HSE06 on r²SCAN geometries predicts that an O atom (of a hydroxyl; neighbours In at 2.32 Å (which has 6 O), In at 2.32 Å (5 O), In at 2.38 Å (5 O); H at 0.977 Å; 0.98 Å from the defect) at an O vacancy holding two H (charge +2; as one H on metal and a hydroxyl; the missing O was bonded to 4 In; nearest metals In at 2.1 Å, In at 2.1 Å, In at 2.4 Å, In at 2.6 Å and In at 3.5 Å) in amorphous In2O3 (remark: such values missed their lab check; a learned potential made the glass) has a quadrupole coupling C_Q of ¹⁷O of -5.31 MHz and a field-gradient asymmetry η of 0.60. DD-r²SCAN predicts that a nearest-neighbor V_O–N_O pair in monoclinic gallia (on the O site with 4 Ga neighbours at a mean 2.01 Å and the O site with 4 Ga neighbours at a mean 2.01 Å, net spin 1 μB at charge +2 and 0 μB at charge +1, in a metastable form at charge +2) (remark: such values missed their lab check) has a relaxation energy (charge +2, from the geometry of charge +1) of 1.51 eV, a Huang Rhys factor (charge +2, from the geometry of charge +1) of 43, an effective phonon energy (charge +2, along the +2/+1 configuration coordinate) of 31 meV, a relaxation energy (charge +1, from the geometry of charge +2) of 1.69 eV, a Huang Rhys factor (charge +1, from the geometry of charge +2) of 38 and an effective phonon energy (charge +1, along the +2/+1 configuration coordinate) of 41 meV.